Computed values

At the HSE06 ΔSCF on r2SCAN geometries level, a Zn atom (neighbours O at 1.94, 1.99 and 2.12 Å; H at 1.54 Å; nearest metal Zn at 3.05 Å; 1.54 Å from the defect) at an O vacancy holding one H (charge -1; as H on metal; the missing O was bonded to 2 Ga and 2 Zn; nearest metals Zn at 2.0 Å, Ga at 2.0 Å, Zn at 2.0 Å, Ga at 2.4 Å and Zn at 3.3 Å) in amorphous InGaZnO4 (remark: not checked against measurements; a learned potential made the glass; metals trap two of the electrons, and in HSE06 such forms are almost never as stable as charge +1; without the cell's charged background, about 0.2 eV higher per unit of positive charge) shows a core-electron binding energy shift ΔCEBE of Zn 2p from the Zn mean in the defect-free film of -0.02 eV.